Calculated properties

Within DFT-r2SCAN, Zn4Mg2Se4TeS (Cm) is found to have a Mg-site bond length averaged over the 4 nearest neighbours of 2.567 Å.
In2MgCu2Se5 (Cm, No. 8) was studied in DFT-r2SCAN, where its Mg-site bond length averaged over the 4 nearest neighbours equals 2.573 Å.